{"formula": "Ta(NMe2)5 adsorbed on Si(111), with one CH3 on each top Si atom", "case": "coverage 0.87 per nm², intact", "xc": "rev-vdW-DF2//r2SCAN+rVV10", "remark": "not checked against measurements", "adsorption energy (negative if bound) [eV]": -0.57}